Simulation summary

Calculations on YCo3Ni2 in P6/mmm with r2SCAN yield a CIELAB lightness L* of 82, a CIELAB a* (+ red, − green) of -1, a CIE b* of 0.00 and a chroma C* of 1.